Simulation summary

r2SCAN meta-GGA gives a self-trapped hole polaron in Ba3W2O9 [R-3c] a trapping energy of 0.82 eV, an energy level above the valence band maximum of 2.22 eV and a strain energy of the distorted lattice of 1.40 eV.
HSE06 hybrid DFT gives a germanium self-interstitial (Ge_i) in trigonal K2GeF6 a charge-state transition level (0/-) referenced to the VBM of 7.39 eV, a charge-state transition level (0/-) under the CBM of 1.35 eV, a charge-state transition level (-/2-) referenced to the VBM of 7.53 eV and a charge-state transition level (-/2-) under the CBM of 1.21 eV.
r²SCAN with HSE06 band edges predicts that Ti on Nb's site in Ba2Nb2O7 [Cmc21] (site 4a at 0 0.44 0.99) (remark: further charges may be stable) has a no. of unpaired e⁻ (charge +2) of 1 and a no. of unpaired e⁻ (charge -1) of 0.00.
r²SCAN with HSE06 band edges predicts that Mg on Na's site in NaBa3TaO6 [R-3c] (remark: further charges may be stable) has a no. of unpaired e⁻ (charge +1) of 0.00 and a no. of unpaired e⁻ (charge 0) of 1.
r2SCAN meta-GGA predicts that the SrGa4(001) surface [I4/mmm] (half a plane of Sr termination above Ga) has a surface formation energy of 1.02 J/m^2.
r2SCAN meta-GGA predicts that the BiFeIrO6(10-10) surface [P-31c] (BiO2 (out of BiIrO4) termination above IrO2 (out of BiIrO4) and 2 O) has a magnetization integrated within the sphere around each topmost Ir atom of 0.74 Bohr magnetons and a magnetization integrated within the sphere around each topmost Fe atom of 3.68 Bohr magnetons.
HSE06 hybrid DFT predicts that Hg on Se's site in HgBeSe2 [Pna21] (remark: further charges may be stable) has a charge-state transition level (2+/0) referenced to the VBM of 1.50 eV and a charge-state transition level (2+/0) under the CBM of 0.42 eV.
r2SCAN meta-GGA gives the InOF(111) surface [Fddd] (half a plane of F termination above In, from the bulk band edges) an electron affinity χ of 6.42 eV.
r²SCAN with HSE06 band edges predicts that La on Ba's site in BaAlNbO5 [C2/c] (remark: further charges may be stable; Its formation energy is below zero at every Fermi level, so either the crystal takes up this defect in bulk, or a competing phase that would limit it isn't listed) has a no. of unpaired e⁻ (charge +1) of 0.00 and a no. of unpaired e⁻ (charge 0) of 1.
r²SCAN+rVV10 predicts that the BaTe2F10(20-1) surface [C2/c] (2 F termination above F, from the bulk band edges) has an electron affinity χ of 2.70 eV.
r²SCAN+rVV10 gives Ca4O3(OH)2 [P-3m1] an E_form of -2.71 eV/atom.
PBE0 predicts that C on O's site next to Ta on Hf's site in monoclinic HfO2 [P21/c] (remark: the host may rearrange around C_O–Ta_Hf(+5); C_O–Ta_Hf(+5) may not be converged) has a charge-state transition level (5+/4+) referenced to the VBM of 2.56 eV.